First-principles data

PBE0-D3(BJ) predicts that the gas-phase reaction SiH2I2 → SiHI + HI has a magnitude of the imaginary vibrational wavenumber at the saddle point of 432 1/cm, a length of the breaking Si-H bond in the transition state of 2.419 angstrom, a length of the breaking Si-I bond in the transition state of 3.191 angstrom and a forming I-H bond distance at the TS of 1.634 angstrom.
PBE0-D3(BJ) gives the gas-phase reaction CH3C(NH)NH2 → CH3CN + NH3 a magnitude of the imaginary vibrational wavenumber at the saddle point of 1751 1/cm, a length of the breaking N-H bond in the transition state of 1.488 angstrom, a length of the breaking C-N bond in the transition state of 1.598 angstrom and a forming N-H bond distance at the TS of 1.213 angstrom.
PBE0-D3(BJ) predicts that the gas-phase reaction Ta(NEt2)5 + HF → TaF(NEt2)4 + HNEt2 has a modulus of the imaginary harmonic frequency of the transition structure of 86 1/cm, a F-H distance of the breaking bond at the TS of 1.049 angstrom, a Ta-N distance of the breaking bond at the TS of 2.199 angstrom, a transition-state N-H bond length (bond being formed) of 1.424 angstrom and a transition-state Ta-F bond length (bond being formed) of 3.190 angstrom.
PBE0-D3(BJ) predicts that the gas-phase reaction Fe(iPr-amd)2 + NH3 → Fe(NH2)(iPr-amd) + HiPr-amd (iPr-amd: N,N'-diisopropylacetamidinato) has a modulus of the imaginary harmonic frequency of the transition structure of 1103 1/cm, a N-H distance of the breaking bond at the TS of 1.313 angstrom, a Fe-N distance of the breaking bond at the TS of 2.986 angstrom, a transition-state N-H bond length (bond being formed) of 1.272 angstrom and a transition-state Fe-N bond length (bond being formed) of 2.011 angstrom.